α-cristobalite SiO$_2$(101) with a single-silanol density of 4.9 nm⁻², band of the O-H stretch of OH bonded to Si (one mode per cell) at the reacting site before the step Zr-O-H* + HfCl4 → Zr-O-HfCl3* + HCl (earlier: ZrCl4 binds at O-H and loses Cl as HCl, then H2O replaces the grafted group's Cl with OH, releasing HCl (three times)), computational cell 1.6 nm² in area / rev-vdW-DF2 (remark: not checked against measurements) / infrared intensity (per cell, field normal to the surface): 6.2 km/mol